the elementary step Al(N(CH3)2)Cl* → Cl* + Al(N(CH3)2)* on the Al/Rh termination of RhAl(110) was studied in optB88-vdW//rev-vdW-DF2 (remark: this method puts whole depositions too far uphill), where its reaction energy (each species adsorbed separately) equals 0.55 eV.
The reaction Si-H* + SiMe3(NMe2) → Si-NMe2* + SiHMe3 (SiMe3(NMe2) = (dimethylamino)trimethylsilane) on α-cristobalite SiO2(101) surface with 4.9 Si-H groups per nm² (1.63 nm² surface unit cell, gas-phase pressure of 10 Pa) was studied in transition-state theory on optB88-vdW//r2SCAN+rVV10 (remark: r2SCAN+rVV10 missed its lab check on sticking probabilities), where its Arrhenius activation energy of the reaction from the adsorbed state (250 °C) equals 1.52 eV, its log10 of the rate constant of the reaction from the adsorbed state in s⁻¹ (250 °C) equals -4.6, its log10 of the reverse rate constant in s⁻¹ (250 °C) equals -7.1 and its log10 of the reaction probability per collision (250 °C) equals -17.0.